ordered Sn0.125Ge0.875Te in R3m, mobile holes (h⁺) by HSE06 + spin-orbit coupling → thermoelectric power at 600 K and a carrier density of 1e+18 cm⁻³ 529 uV/K, thermoelectric power at 600 K and a carrier density of 1e+19 cm⁻³ 370 uV/K, thermoelectric power at 600 K and a carrier density of 1e+20 cm⁻³ 185 uV/K, thermoelectric power at 600 K and a carrier density of 1e+21 cm⁻³ 45 uV/K
RbSc3F10 in Pmma, electrons by HSE06 + spin-orbit coupling → thermoelectric power at 600 K and a carrier density of 1e+18 cm⁻³ -768 uV/K, thermoelectric power at 600 K and a carrier density of 1e+19 cm⁻³ -569 uV/K, thermoelectric power at 600 K and a carrier density of 1e+20 cm⁻³ -373 uV/K, thermoelectric power at 600 K and a carrier density of 1e+21 cm⁻³ -188 uV/K
TiNb2O7 in Cm, electrons by HSE06 + spin-orbit coupling → thermoelectric power at 600 K and a carrier density of 1e+18 cm⁻³ -584 uV/K, thermoelectric power at 600 K and a carrier density of 1e+19 cm⁻³ -386 uV/K, thermoelectric power at 600 K and a carrier density of 1e+20 cm⁻³ -195 uV/K, thermoelectric power at 600 K and a carrier density of 1e+21 cm⁻³ -31 uV/K
Zn2TeSe in P-4m2, holes by r2SCAN + spin-orbit coupling → thermoelectric power at 600 K and a carrier density of 1e+18 cm⁻³ 543 uV/K, thermoelectric power at 600 K and a carrier density of 1e+19 cm⁻³ 350 uV/K, thermoelectric power at 600 K and a carrier density of 1e+20 cm⁻³ 185 uV/K, thermoelectric power at 600 K and a carrier density of 1e+21 cm⁻³ 72 uV/K
TmBi in Fm-3m, electrons by r2SCAN + spin-orbit coupling (remark: The undoped crystal's own electrons and holes change the coefficient by 10 μV/K or more up to 10²¹ per cm³ at 300 K, up to 10²¹ at 600 K and up to 10²¹ at 900 K, and the second set's often at heavier doping and lower temperature too. Those values hang on the overlap, and on giving electrons and holes the same relaxation time. r2SCAN can close a real gap. In the DFT code and without spin-orbit coupling, HSE06 gives these bands no gap) → thermoelectric power at 600 K and a carrier density of 1e+18 cm⁻³ -12 uV/K, thermoelectric power at 600 K and a carrier density of 1e+19 cm⁻³ -12 uV/K, thermoelectric power at 600 K and a carrier density of 1e+20 cm⁻³ -13 uV/K, thermoelectric power at 600 K and a carrier density of 1e+21 cm⁻³ -17 uV/K
wurtzite-derived Mg2SbN3 in Cmc21, electrons by r2SCAN + spin-orbit coupling → thermoelectric power at 600 K and a carrier density of 1e+18 cm⁻³ -401 uV/K, thermoelectric power at 600 K and a carrier density of 1e+19 cm⁻³ -211 uV/K, thermoelectric power at 600 K and a carrier density of 1e+20 cm⁻³ -71 uV/K
rock-salt AgBr in Fm-3m, electrons by HSE06 + spin-orbit coupling → thermoelectric power at 600 K and a carrier density of 1e+18 cm⁻³ -387 uV/K, thermoelectric power at 600 K and a carrier density of 1e+19 cm⁻³ -198 uV/K, thermoelectric power at 600 K and a carrier density of 1e+20 cm⁻³ -62 uV/K
HoAuGe in P63mc, holes by r2SCAN + spin-orbit coupling (remark: The undoped crystal's own electrons and holes change the coefficient by 10 μV/K or more up to 10²⁰ per cm³ at 300 K, up to 10²⁰ at 600 K and up to 10²⁰ at 900 K, and the second set's often at heavier doping and lower temperature too. Those values, of which some even have their sign reversed, hang on the overlap, and on giving electrons and holes the same relaxation time. r2SCAN can close a real gap. In the DFT code and without spin-orbit coupling, HSE06 gives these bands no gap) → thermoelectric power at 600 K and a carrier density of 1e+18 cm⁻³ -30 uV/K, thermoelectric power at 600 K and a carrier density of 1e+19 cm⁻³ -28 uV/K, thermoelectric power at 600 K and a carrier density of 1e+20 cm⁻³ -12 uV/K, thermoelectric power at 600 K and a carrier density of 1e+21 cm⁻³ 34 uV/K
TaLi5O5 in C2/m, electrons in the conduction band by HSE06 + spin-orbit coupling → thermoelectric power at 600 K and a carrier density of 1e+18 cm⁻³ -722 uV/K, thermoelectric power at 600 K and a carrier density of 1e+19 cm⁻³ -524 uV/K, thermoelectric power at 600 K and a carrier density of 1e+20 cm⁻³ -326 uV/K, thermoelectric power at 600 K and a carrier density of 1e+21 cm⁻³ -136 uV/K
RhLa3O6 in R-3, mobile holes (h⁺) by HSE06 + spin-orbit coupling (remark: The holes are so heavy that they may hop rather than move in bands, which the calculation assumes) → thermoelectric power at 600 K and a carrier density of 1e+18 cm⁻³ 771 uV/K, thermoelectric power at 600 K and a carrier density of 1e+19 cm⁻³ 573 uV/K, thermoelectric power at 600 K and a carrier density of 1e+20 cm⁻³ 374 uV/K, thermoelectric power at 600 K and a carrier density of 1e+21 cm⁻³ 173 uV/K
YBS3 in P2_1/c, electrons in the conduction band by r2SCAN + spin-orbit coupling → thermoelectric power at 600 K and a carrier density of 1e+18 cm⁻³ -688 uV/K, thermoelectric power at 600 K and a carrier density of 1e+19 cm⁻³ -490 uV/K, thermoelectric power at 600 K and a carrier density of 1e+20 cm⁻³ -297 uV/K, thermoelectric power at 600 K and a carrier density of 1e+21 cm⁻³ -122 uV/K
K3SiNO3F6 in P6_3/mmc, mobile holes (h⁺) by r2SCAN + spin-orbit coupling (remark: The holes are so heavy that they may hop rather than move in bands, which the calculation assumes) → thermoelectric power at 600 K and a carrier density of 1e+18 cm⁻³ 740 uV/K, thermoelectric power at 600 K and a carrier density of 1e+19 cm⁻³ 542 uV/K, thermoelectric power at 600 K and a carrier density of 1e+20 cm⁻³ 343 uV/K, thermoelectric power at 600 K and a carrier density of 1e+21 cm⁻³ 141 uV/K
Ag2SiS3 in P21/c, electrons by HSE06 + spin-orbit coupling → thermoelectric power at 600 K and a carrier density of 1e+18 cm⁻³ -417 uV/K, thermoelectric power at 600 K and a carrier density of 1e+19 cm⁻³ -226 uV/K, thermoelectric power at 600 K and a carrier density of 1e+20 cm⁻³ -78 uV/K
Ba2MgBi2 in Ibam, electrons by r2SCAN + spin-orbit coupling (remark: The undoped crystal's own electrons and holes change the coefficient by 10 μV/K or more up to 10¹⁸ per cm³ at 600 K and up to 10¹⁹ at 900 K, and the second set's often at heavier doping and lower temperature too. Those values hang on the gap, and on giving electrons and holes the same relaxation time. r2SCAN usually makes a gap too narrow. HSE06 gives these bands a gap of 0.51 eV) → thermoelectric power at 600 K and a carrier density of 1e+18 cm⁻³ -238 uV/K, thermoelectric power at 600 K and a carrier density of 1e+19 cm⁻³ -367 uV/K, thermoelectric power at 600 K and a carrier density of 1e+20 cm⁻³ -208 uV/K, thermoelectric power at 600 K and a carrier density of 1e+21 cm⁻³ -86 uV/K
Al2SrGe2 in P-3m1, mobile holes (h⁺) by r2SCAN + spin-orbit coupling (remark: The undoped crystal's own electrons and holes change the coefficient by 10 μV/K or more up to 10²⁰ per cm³ at 300 K, up to 10²⁰ at 600 K and up to 10²⁰ at 900 K, and the second set's often at heavier doping and lower temperature too. Those values, of which some even have their sign reversed, hang on the overlap, and on giving electrons and holes the same relaxation time. r2SCAN can close a real gap. HSE06 gives these bands no gap) → thermoelectric power at 600 K and a carrier density of 1e+18 cm⁻³ -70 uV/K, thermoelectric power at 600 K and a carrier density of 1e+19 cm⁻³ -67 uV/K, thermoelectric power at 600 K and a carrier density of 1e+20 cm⁻³ -22 uV/K, thermoelectric power at 600 K and a carrier density of 1e+21 cm⁻³ 57 uV/K
SrSeO3 in P2_1/m, electrons in the conduction band by HSE06 + spin-orbit coupling → thermoelectric power at 600 K and a carrier density of 1e+18 cm⁻³ -715 uV/K, thermoelectric power at 600 K and a carrier density of 1e+19 cm⁻³ -517 uV/K, thermoelectric power at 600 K and a carrier density of 1e+20 cm⁻³ -322 uV/K, thermoelectric power at 600 K and a carrier density of 1e+21 cm⁻³ -142 uV/K